Simulation summary

With r2SCAN, we obtain for YCu3P2 in C2/m, no. 12 an E_f of -0.64 eV atom⁻¹. Calculations on Sc3MnGa3 in C2/m, no. 12 with r2SCAN yield an E_f of -0.58 eV atom⁻¹. Calculations on Fe2RhPt6 in C2/m, no. 12 with r2SCAN yield an E_f of -0.20 eV atom⁻¹. With r²SCAN+rVV10, we obtain for CuF2·2H2O in C2/m, no. 12 an E_f of -1.35 eV atom⁻¹. In experiments on it, the formation enthalpy is -274.5 kcal/mol for CuF2(H2O)2 (298 K). Calculations on In2Sn4Bi in Cmmm, no. 65 with r2SCAN yield an E_f of 0.18 eV atom⁻¹. Calculations on K3Na2NpO6 in C2/m, no. 12 with r2SCAN yield an E_f of -2.23 eV atom⁻¹. With r2SCAN, we obtain for WRh2Pt4 in C2/m an E_f of -0.22 eV atom⁻¹. With r2SCAN, we obtain for Cr2CoC in Pnma, no. 62 an E_f of 0.08 eV atom⁻¹. With r²SCAN+rVV10, we obtain for KScGeSe3 in P21/m, no. 11 an E_f of -1.34 eV atom⁻¹. Calculations on rubidium ozonide in P21, no. 4 with r2SCAN yield an E_f of -0.66 eV atom⁻¹. With r²SCAN+rVV10, we obtain for SrCa2I6 in C2/m, no. 12 an E_f of -1.87 eV atom⁻¹. Calculations on K3CmO3 in Imma with r2SCAN yield an E_f of -2.06 eV atom⁻¹. Calculations on RbLi6SbO6 in R-3m, no. 166 with r2SCAN yield an E_f of -2.01 eV atom⁻¹. Calculations on KPaO2S in P4mm, no. 99 with r2SCAN yield an E_f of -2.87 eV atom⁻¹. Calculations on calcium tungstate in I41/amd, no. 141 with r2SCAN yield an E_f of -2.82 eV atom⁻¹. When CaWO4 (tetragonal, I41/a) is measured, the formation enthalpy is -1640.2 kJ/mol (298 K). With r2SCAN, we obtain for MgGeB2O6 in C2/c, no. 15 an E_f of -2.39 eV atom⁻¹.